| Crystal | Space group | Method | High-frequency relative permittivity | Refractive index (RI) | Optical birefringence | sub-bandgap reflectance | α_e [Å³ per formula unit] |
|---|---|---|---|---|---|---|---|
| BaSr3Zr4O12 | Pm | HSE06 | 4.07 | 2.02 | 0.010 | 0.114 | 34.2 |